monoclinic niobium molybdenum chromium carbide (NbMoCr3C2) [Cm, #8]
functional: r2SCAN
mean bond length at the Mo site for 2-fold coordination: 2.276 Å
mean bond length at the Nb site for 2-fold coordination: 2.341 Å